Calculated properties

At the r2SCAN+rVV10 level, AuS₂Sn (R3̄m) shows a volume of 25.4 Å³/atom.
According to r2SCAN+rVV10, C₁₀H₁₂Br₂O₂ (P1̄) has a volume of 10.2 Å³/atom.
According to r2SCAN+U, CrF₆KTl₂ (Fm3̄m) has a volume of 17.1 Å³/atom.
At the DFT-r2SCAN level, CaIn₆Mg₅ (Immm) shows a volume of 23.6 Å³/atom.
According to DFT-r2SCAN, Hf₄N₃Zn (P6₃/mmc) has a volume of 13.5 Å³/atom.
At the r2SCAN+rVV10 level, Bi2Sn2Se5 (P-3m1) shows a volume of 28.1 Å³/atom.
According to DFT-r2SCAN, Ni6AuZnN2 (Fm-3m) has a volume of 10.7 Å³/atom.
According to r2SCAN+rVV10, AgCaS₄Ta (Cmcm) has a volume of 24.8 Å³/atom.